DFT results

crystal; space group; case; method; remark; result
amorphous InGaZnO_x (In/Ga/Zn molar ratio 1/2/1); -; 18 Zn atoms, quenched structure 5, no defects; r2SCAN with semicore states; "such values missed their lab check; a learned potential made the glass"; "avg. ⁶⁷Zn QCC magnitude (C_Q, all sites) 18.4 MHz; average absolute nuclear quadrupole coupling constant (C_Q) of ⁶⁷Zn for the 13 sites with 4-fold oxygen coordination 19.3 MHz; average absolute nuclear quadrupole coupling constant (C_Q) of ⁶⁷Zn for the 5 sites with 5-fold oxygen coordination 16.1 MHz"
amorphous In-Ga-Zn oxide (In:Ga:Zn = 5:1:3); -; "O atom (bonded to 3 In; 3.23 Å from the defect) at an O vacancy holding one H (charge +1; as H on metal; the missing O was bonded to 4 In; nearest metals In at 2.0 Å, In at 2.0 Å, In at 2.3 Å, In at 3.6 Å and In at 3.6 Å)"; LAK on r2SCAN geometries; "such values missed their lab check; a learned potential made the glass"; nuclear quadrupole coupling constant C_Q of ¹⁷O 4.69 MHz
calcium-doped HfO2, antipolar orthorhombic phase (Pbca), 6.25% of cation sites doped, 3.12% of oxygen sites vacant as compensation; -; in-plane lattice fixed to the polar phase's (001) plane at +2% biaxial strain, most stable orientation of this phase, one Hf30Ca2O62 special quasirandom structure; DFT (PBEsol); not checked against measurements; "pseudocubic short-axis length 4.929 Å; median of the three pseudocubic lattice parameters 5.122 Å; length of the longest pseudocubic cell edge 5.343 Å"
single Co adatom on a 1-ML pseudomorphic Cu overlayer on Ru(0001); -; -; transition-state theory on PBEsol with r2SCAN+rVV10's prefactor; "not checked against measurements; the adatom is metastable, as it's lower once it enters or rearranges the surface; functionals disagree on its spin; the added element's arrangement is assumed; the prefactor is assumed, and may be tenfold off; only a scale, as the barrier is under 3 kT"; "surface exchange rate per path for the adatom at 250 °C 2.3e+11 s⁻¹; surface exchange rate per path for the adatom at 400 °C 3.9e+11 s⁻¹"
aqueous conversion of [Ge(C3H2O4)(H2O)] (trigonal pyramidal, singlet, ligand bound by 2 carboxyl O) to [Ge(C3H2O4)(H2O)2] (seesaw, singlet, ligand bound by 2 carboxyl O); -; "balanced by liquid water; ligand, in any protonation state: malonate"; PBE0-D3(BJ)/SMD//B3LYP-D4 with no outer waters; not checked against measurements; standard Gibbs free energy change at 25 °C 10.1 kJ mol⁻¹
single adsorbed gold atom on (110)-oriented copper strained 1.5% in biaxial tension; -; -; transition-state theory on RPBE with r2SCAN+rVV10's prefactor; not checked against measurements; "hopping rate per path in the second easiest direction at 25 °C 0.028 s⁻¹; hopping rate per path in the second easiest direction at 100 °C 17 s⁻¹; hopping rate per path in the second easiest direction at 250 °C 26000 s⁻¹; hopping rate per path in the second easiest direction at 400 °C 1.5e+06 s⁻¹"
SrF2(111); -; top Sr atom (originally bonded to 7 F) carrying 2 OCH3 (the surface has 2 F fewer), 1.29 nm² cell; r2SCAN+rVV10; -; "Bader charge of the Sr atom 1.70 e; combined Bader charge of the ligands -1.66 e; outward movement of the Sr atom 0.01 Å; shortest Sr–surface bond length 2.49 Å; residual coordination number of the Sr atom to the surface 5"
gas-phase reaction Al(N(CH3)2)2(CH3) → AlH(N(CH3)2)(CH3) + CH3NCH2; -; -; transition-state theory on PBE0-D3(BJ) with Lindemann falloff; "the same calculation in ωB97M-V missed its lab check on main-group rates; the saddle lies below the separated products"; common logarithm of the gas-phase rate coefficient in s⁻¹ at 300 °C, N2 pressure 100 Pa -2.2
C; Fd-3m; tin impurity on a carbon site at a pure-edge Lomer dislocation, Burgers vector 1/2⟨110⟩, line along ⟨110⟩, glide plane (001), core structure: 5/7 ring, one defect per 10.1 Å of line; r2SCAN meta-GGA; "this method missed its lab check in Si; the crystal between the cell's cores is strongly sheared"; binding energy to the dislocation in charge state 0 (positive = attractive) 8.83 eV
OH-terminated α-cristobalite SiO2(101) bearing 4.9 single Si–OH groups per square nanometer; -; "O atom (in CH5O3Si; bonded to H and O; accepting an H bond from O, donating an H bond to O) of the adsorbed product of the step O-SiH2Me* + O3 → O-SiHMe(OOOH)* (earlier: SiH3Me binds at O-H and loses H as H2), surface coverage 0.61 nm⁻²"; r2SCAN on r2SCAN+rVV10 geometries; the product may have lower forms; ground-state q_Bader(O) -0.63 e
Co_2 on TiN(111) terminated by a complete O layer in the sites of the next N layer, with one-third of the O atoms carrying H; -; minimum-energy configuration found, non-reacted with the surface; r2SCAN+rVV10; "this method missed its lab check; rests on an intact structure that is metastable against reacting with the surface; an idealized termination"; "−E_form per atom of the adsorbed cluster, relative to isolated adatoms (positive = stable) 0.38 eV; binding energy of one atom to the rest of the adsorbed cluster, relative to an isolated adatom (positive if bound) 0.76 eV; per-atom atomization energy of the supported cluster, to free atoms and the bare surface 2.16 eV"
Al2O3 on In0.5Ga0.5As(001) with As termination; -; "As dangling bond (backed by one Al, one Ga and one In) with added F (charge -1; spin moment 1 μB; 0.3 Å into the In0.5Ga0.5As from the interface; nearest its centre are Al at 1.5 Å, F at 1.6 Å and As at 1.6 Å) in a stack"; PBEsol on HSE06 geometries; "atoms' shifts narrowly missed their lab check; one small model of the interface; the alloy is an ordered stand-in; the passivant doesn't stay bonded at the defect; the defect has rebonded away from its first site"; "defect-induced In 3d BE shift in the initial-state approximation (one atom, 4.3 Å from the defect center) 0.02 eV; defect-induced O 1s BE shift in the initial-state approximation (one atom, 4.5 Å from the defect center) -0.04 eV; defect-induced Al 2p BE shift in the initial-state approximation (one atom, 4.5 Å from the defect center) 0.11 eV; defect-induced As 3d BE shift in the initial-state approximation (one atom, 4.7 Å from the defect center) 0.63 eV; defect-induced O 1s BE shift in the initial-state approximation (one atom, 4.8 Å from the defect center) -0.30 eV"
MoSi2; I4/mmm; cleavage through a sheet of N on Si sites in the (001) plane, C11b structure, 2.44 N per nm² or 1 per 4 primitive cells of the plane, neutral cell, cut between atomic planes 1.33 Å apart, with Si outermost on both sides; r2SCAN meta-GGA; -; traction at a rigid opening displacement of 2.2 Å 3.70 GPa
clean m-HfO2(001); -; Hf atom (bonded to 4 Cl, and to 2 O of the surface) of intact adsorbed HfCl4, surface coverage 0.95 nm⁻²; r2SCAN+rVV10; "the surface is metastable, as it has a lower form; partly dissociated, with a bond stretched by over 18%; a bond of the surface opens"; "min. Hf-Cl bond distance 2.35 Å; length of the longest hafnium–chlorine bond 2.74 Å; shortest Hf–O bond length to the surface 1.98 Å; longest Hf–O bond length to the surface 2.01 Å; height along the surface normal, measured from the adsorbate-free slab's topmost heavy atom 1.4 Å"
bulk InAs (F-43m) in which 3.12% of the indium sites are occupied by mercury (impurity density 5.6×10²⁰ cm⁻³); -; neutral dopants in a periodic supercell, lattice constants fixed at the undoped r2SCAN+rVV10 values, without SOC; r2SCAN meta-GGA; the same calculation in HSE06 missed its lab check; calculated doping-induced band gap change between the host-like band edges -0.065 eV
amorphous In-Ga-Zn oxide (In:Ga:Zn = 1:4:1); -; "O atom (bonded to 2 In and 2 Ga; 3.48 Å from the defect) at interstitial H (charge -1; as a hydroxyl; nearest metals Ga at 2.3 Å, Ga at 2.5 Å, Ga at 2.5 Å, Ga at 2.9 Å and In at 3.3 Å)"; HSE06 on r2SCAN geometries; "such values missed their lab check; a learned potential made the glass; metals trap two of the electrons, and in HSE06 such forms are almost never as stable as charge +1; includes a lasting rearrangement of the glass"; nuclear quadrupole coupling constant C_Q of ¹⁷O 4.58 MHz